{"formula": "Nb₃VS₁₀", "sg": "Pm", "xc": "AK13", "remark": "doubtful", "mean electron mass [electron masses]": 0.67}
{"formula": "FeWP₂", "sg": "P6̄m2", "xc": "DFT-PBEsol", "energy relative to the P63/mmc order [meV/atom]": 54.72}
{"formula": "K₃TaSeTe₃", "sg": "R3m", "case": "+1% strain along the [0001] axis, no transverse cell relaxation", "xc": "MACE-MPA-0 (machine-learned potential)", "energy relative to the unstrained cell [meV/atom]": 0.339, "uniaxial stress, positive in tension [GPa]": 0.270}
{"formula": "C7H9NO2S", "sg": "P1", "case": "+1.5% biaxial strain in the (100) plane", "xc": "vdW-DF2", "calculated smallest direct gap [eV]": 4.083}
{"formula": "Li₂BaNb₂O₇", "sg": "I4/mmm", "xc": "DFT (LDA)", "hole mass (harmonic mean over directions) [m_e]": 1.384}
{"formula": "CsCaBiBr₆", "sg": "P3̄1c", "xc": "DFT-r2SCAN", "energy of formation [eV per atom]": -1.75}
{"formula": "Sn₃Si₃C₄Ge₂", "sg": "Cm", "xc": "DFT-r2SCAN", "lattice constant a [Å]": 6.189, "lattice constant b [Å]": 10.70, "lattice constant c [Å]": 6.309, "density [g/cm³]": 5.313, "mean distance to the nearest neighbour [Å]": 2.057, "β of the conventional cell [°]": 108.6}
{"formula": "ZnB₂GeN₄", "sg": "I4̄2m", "xc": "DFT-r2SCAN", "volume [Å³ per atom]": 8.3}